1. CdGa₂Se₂Te₂ (C2): r²SCAN lowest Γ-point phonon frequency excluding acoustic modes (imaginary reported as negative) 53.23 cm-1, orientationally averaged electronic relative permittivity εr,∞ 7.587, orientationally averaged refractive index in the long-wavelength limit 2.754
2. Cd₂OSe (I4̄2d): PET-OMat-S (machine-learned potential) lowest Γ-point phonon frequency excluding acoustic modes (imaginary reported as negative) 45.03 cm-1
3. PbBrI (R-3m), +2% biaxial strain in the (0001) plane: LDA lowest Γ-point phonon frequency excluding acoustic modes (imaginary reported as negative) 19.11 cm-1
4. Ba3In2O6 (I4/mmm), +4.5% shear strain between [110] and [001]: HSE06 lowest Γ-point phonon frequency excluding acoustic modes (imaginary reported as negative) 57.47 cm-1
5. MoNTi (P4/nmm): PET-MAD-S 1.6 (machine-learned potential) lowest Γ-point phonon frequency excluding acoustic modes (imaginary reported as negative) 151.1 cm-1
6. C₃Sc₂Ti₄ (C2/m): r²SCAN lowest Γ-point phonon frequency excluding acoustic modes (imaginary reported as negative) 172.2 cm-1
7. HF (hydrogen fluoride) (Cmc2₁), pressurized to 1 GPa: LDA (remark: doubtful) lowest Γ-point phonon frequency excluding acoustic modes (imaginary reported as negative) 29.77 cm-1
8. AgC₂F₂O₆Rb₅ (Pm): SevenNet-l3i5 (machine-learned potential) lowest Γ-point phonon frequency excluding acoustic modes (imaginary reported as negative) -59.60 cm-1
9. Ru7Ir (P-6m2): PBEsol lowest Γ-point phonon frequency excluding acoustic modes (imaginary reported as negative) 67.76 cm-1, phonon-induced electrical resistivity parallel to the basal plane at room temperature 6.941 μΩ·cm, c-axis electron-phonon resistivity at room temperature 7.634 μΩ·cm, electron-phonon coupling parameter 0.411, conduction-electron mean free path at room temperature 8.061 nm
10. Al₂Cu₂S₃Se (C2), -1% [010] uniaxial strain: PET-OMAD-S (machine-learned potential) lowest Γ-point phonon frequency excluding acoustic modes (imaginary reported as negative) 65.56 cm-1
11. GeSi (P3m1), pressurized to 4.5 GPa: PET-OMAD-S (machine-learned potential) lowest Γ-point phonon frequency excluding acoustic modes (imaginary reported as negative) 51.56 cm-1
12. PtSe₂Te₂Zr (P3m1), +1.5% [112̄0] uniaxial strain: rVV10 lowest Γ-point phonon frequency excluding acoustic modes (imaginary reported as negative) 27.34 cm-1
13. Ga4N3Sb (P3m1): PBEsol lowest Γ-point phonon frequency excluding acoustic modes (imaginary reported as negative) 35.56 cm-1
14. AgCuSnTe₄Zn (I4̄): PBEsol lowest Γ-point phonon frequency excluding acoustic modes (imaginary reported as negative) 39.33 cm-1, lattice thermal conductivity at room temperature, averaged over x, y and z 4.061 W/mK, basal-plane (⊥ c) lattice thermal conductivity at room temperature 4.220 W/mK, lattice thermal conductivity in the c direction at room temperature 3.744 W/mK, average κL at room temperature (isotopically pure) 4.107 W/mK
15. CdMgS₂ (Pmn2₁), -2.4% [001] uniaxial strain: r²SCAN+D3(BJ)-ATM lowest Γ-point phonon frequency excluding acoustic modes (imaginary reported as negative) 50.99 cm-1, orientationally averaged electronic relative permittivity εr,∞ 4.521, orientationally averaged refractive index in the long-wavelength limit 2.126
16. Hg₃S₄Zn (Amm2), in the ZnHg₃Se₄ lattice: BEEF-vdW lowest Γ-point phonon frequency excluding acoustic modes (imaginary reported as negative) -26.22 cm-1